Computed values

Compound & Space group & System & Functional & Result & lab value \\
\hline
Mg2Cd2SeTe3 & C2 & - & LAK & computed largest spacing between adjacent energy levels near the Fermi level 2.199 eV; computed energy of the lowest unoccupied state relative to the highest occupied state 2.199 eV & - \\
In$_2$AlPSb$_2$(010) slab & Imm2 & thickness t = 11.0 Å & GGA-PBE & electron affinity (EA) 4.17 eV & - \\
Ti4PtAl7 & Pmmm & neutral Al vacancy (site 2 of 5), 24-atom cell, from the pure elements & GGA-PBE & ΔE$_f$ 2.09 eV & - \\
1H-CaAlSi & P-6m2 & (11-20) surface, 10.5 Å film & GGA-PBE & mean nearest-neighbour (NN) spacing 2.696 angstrom; extent of the slab's atomic coordinates along the surface normal 8.845 angstrom; shortest interatomic contact 2.413 angstrom & - \\
4H-SnS2 & P63mc & - & GLLB-SC & computed smallest direct gap 2.426 eV & SnS2 (CdI2 type, P-3m1): smallest direct gap 2.88 eV (single crystal, forbidden direct transitions, optical absorption) \\
KScBr$_4$(010) slab & Cmmm & thickness t = 15.9 Å & HSE & electron affinity (EA) 3.88 eV & - \\
Ge$_5$C$_3$(010) slab & Cm & thickness t = 8.4 Å & GGA-PBEsol & near-Fermi-level density of states (DOS, window half-width ≈ 0.2 eV) 0.179 states/eV per atom & - \\
RuB2 & Pmmn & neutral B interstitial, 24-atom cell & WC & near-Fermi-level density of states (DOS, window half-width ≈ 0.4 eV) 0.281 states/eV per atom & - \\
In$_2$NP(11$\bar{2}$0) slab & P3m1 & thickness t = 5.8 Å & PET-OMat-S (machine-learned potential) & surface energy per unit area 0.55 J m-2 & - \\
Y$_2$CdZrO$_6$(001) slab & P2$_1$/c & thickness t = 11.5 Å & GGA-PBE & surface energy per unit area 1.12 J m-2 & - \\
Pt$_4$GeSi$_3$ & P2$_1$/m & - & r²SCAN & enthalpy of formation -0.64 eV atom⁻¹ & - \\
AlGaP$_2$ & P$\bar{4}$m2 & - & PET-MAD-S 1.6 (machine-learned potential) & formation energy referenced to the F$\bar{4}$3m phases of GaP and AlP 1.283 meV/atom & - \\